* actinium tantalum oxide AcTaO$_{4}$ [#36]: HSE06 magnetic moment 0.00 μB per atom
* TiWNi$_{6}$ intermetallic [#123]: r2SCAN magnetic moment 0.21 μB per atom
* MnPtZn$_{2}$ intermetallic [#225]: r2SCAN magnetic moment 0.97 μB per atom
* Sr$_{16}$Al$_{24}$AsO$_{48}$Se$_{3}$ [#216]: r2SCAN (remark: the magnetic order is undecided) magnetic moment 0.01 μB per atom
* Ag2SbSe3 [Pnma]: r2SCAN+rVV10 magnetic moment 0.00 μB per atom
* yttrium orthoborate [#62]: r2SCAN magnetic moment 0.00 μB per atom
* manganese nickel germanide MnNi$_{3}$Ge$_{2}$ [#11]: r2SCAN magnetic moment 0.00 μB per atom
* strontium pyroantimonate [#2]: r2SCAN magnetic moment 0.00 μB per atom
* CoPt7 [Fm-3m]: r2SCAN magnetic moment 0.57 μB per atom
* Sr2MgH6 [P-3m1]: r2SCAN magnetic moment 0.00 μB per atom
* hafnium zirconium oxide HfZr$_{3}$O$_{8}$ [#1]: r2SCAN magnetic moment 0.00 μB per atom
* tetradymite-type Bi$_{2}$TeSe$_{2}$: r2SCAN+D4 magnetic moment 0.00 μB per atom
* Rh$_{2}$NbIn intermetallic [#139]: r2SCAN+rVV10 magnetic moment 0.00 μB per atom
* Pt3Ge4IrSe4 [P1]: r2SCAN+rVV10 magnetic moment 0.00 μB per atom
* Zr4Zn2O [C2/m]: r2SCAN magnetic moment 0.00 μB per atom
* potassium calcium fluoride K$_{3}$Ca$_{2}$F$_{7}$ [#139]: r2SCAN+rVV10 magnetic moment 0.00 μB per atom
* potassium indium selenide KInSe$_{2}$ [#43]: r2SCAN+rVV10 magnetic moment 0.00 μB per atom
* SrAl$_{2}$Sb$_{2}$O$_{7}$ [#148]: r2SCAN+rVV10 magnetic moment 0.00 μB per atom
* zinc osmium tantalum oxide Zn$_{8}$OsTa$_{7}$O$_{28}$ [#1]: r2SCAN (remark: the magnetic order is undecided) magnetic moment 0.07 μB per atom
* Y$_{3}$Ni$_{2}$In$_{3}$ intermetallic [#189]: r2SCAN magnetic moment 0.00 μB per atom
* calcium zinc fluoride Ca$_{26}$ZnF$_{54}$ [#225]: r2SCAN magnetic moment 0.00 μB per atom
* LaPd2Sb2 [P4/nmm]: r2SCAN+rVV10 magnetic moment 0.00 μB per atom
* B1 lutetium monotelluride: PBEsol magnetic moment 0.00 μB per atom
* Ga$_{8}$Sb$_{7}$N [#216]: r2SCAN magnetic moment 0.00 μB per atom